Simulation summary

Crystal & Symmetry & System & Functional & Result & measured \\
\hline
LuIr & P6₃/mmc, no. 194 & -1.2% [0001] uniaxial strain & r2SCAN & density of states N(E) averaged over approximately EF ± 0.2 eV 0.942 states/eV per atom; average electron speed at the Fermi level 3.702 10⁵ m/s; elastic strain energy 0.699 meV/atom; tension-positive uniaxial stress -1.001 GPa & - \\
Pd₃Cu₅ & Cmmm, no. 65 & +2.4% [001] uniaxial strain & optB86b-vdW & density of states N(E) averaged over approximately EF ± 0.2 eV 0.386 states/eV per atom & - \\
MoSi & Cmcm & - & HSE12 & density of states N(E) averaged over approximately EF ± 0.2 eV 0.211 states/eV per atom; average electron speed at the Fermi level 4.655 10⁵ m/s & - \\
Ta₂Nb₃N₅ & P-6m2, no. 187 & - & PBEsol & density of states N(E) averaged over approximately EF ± 0.2 eV 0.089 states/eV per atom; Hill shear modulus 239.7 GPa; Young's modulus (Voigt–Reuss–Hill average) 584.9 GPa; c11 631.6 GPa; c12 218.0 GPa; c13 153.5 GPa & - \\
CuGePTe & R3m, no. 160 & - & v2-sregTM & density of states N(E) averaged over approximately EF ± 0.2 eV 0.313 states/eV per atom; average electron speed at the Fermi level 4.202 10⁵ m/s & - \\
Cu5Sn & C2/m & - & PBEsol & density of states N(E) averaged over approximately EF ± 0.2 eV 0.270 states/eV per atom & - \\
WRu₃Si₄ & R3, no. 146 & +0.75% shear, axes [11-20] and [1-100] & PBEsol & density of states N(E) averaged over approximately EF ± 0.2 eV 0.572 states/eV per atom; elastic strain energy 0.284 meV/atom; shear stress σs 0.910 GPa & - \\
Zn₈AgAu & P2/m, no. 10 & - & BEEF-vdW & density of states N(E) averaged over approximately EF ± 0.2 eV 0.303 states/eV per atom & - \\
RuPdP & P4/nmm, no. 129 & - & PBEsol & density of states N(E) averaged over approximately EF ± 0.2 eV 0.764 states/eV per atom; Hill shear modulus 31.14 GPa; Young's modulus (Voigt–Reuss–Hill average) 88.38 GPa; c11 239.4 GPa; c12 115.2 GPa; c13 172.5 GPa & - \\
La₃ZnIn₂ & P4/mmm, no. 123 & +1.5% (001) biaxial strain & PBEsol & density of states N(E) averaged over approximately EF ± 0.2 eV 0.888 states/eV per atom; elastic strain energy 1.813 meV/atom; average in-plane stress (σxx + σyy)/2 (tensile > 0) 0.699 GPa & - \\
AuAg₃ & P6₃/mmc, no. 194 & - & LDA & density of states N(E) averaged over approximately EF ± 0.2 eV 0.291 states/eV per atom & - \\
Ir3Ni3Ge2Si & P-62m & - & LDA & density of states N(E) averaged over approximately EF ± 0.2 eV 0.565 states/eV per atom & - \\
BaCrNiAs₂ & I-4m2, no. 119 & +3.6% (100) biaxial strain & PBEsol+SOC & density of states N(E) averaged over approximately EF ± 0.2 eV 0.538 states/eV per atom; highest spin moment of any atom 2.446 Bohr magnetons; maximum absolute site-resolved orbital moment m_orb 0.043 Bohr magnetons & - \\
PtCu₃ & R-3m, no. 166 & in the PtNi₃ lattice & PBEsol & density of states N(E) averaged over approximately EF ± 0.2 eV 0.325 states/eV per atom; average electron speed at the Fermi level 8.794 10⁵ m/s & - \\
L10 NiFe & P4/mmm & +1.2% shear strain between [001] and [100] & PBEsol & density of states N(E) averaged over approximately EF ± 0.2 eV 0.633 states/eV per atom; average electron speed at the Fermi level 4.499 10⁵ m/s; spin polarization ratio near the Fermi energy -33.27 %; highest spin moment of any atom 2.609 Bohr magnetons; elastic strain energy 0.812 meV/atom; shear stress σs 1.720 GPa & unstrained Fe0.5Ni0.5 (alloy, Fm-3m): ordered moment 2.54 μB (single crystal, for Fe, 300 K, disordered, neutron scattering) \\
TiHfCN & P4mm, no. 99 & - & HSEsol+SOC & density of states N(E) averaged over approximately EF ± 0.2 eV 0.177 states/eV per atom & - \\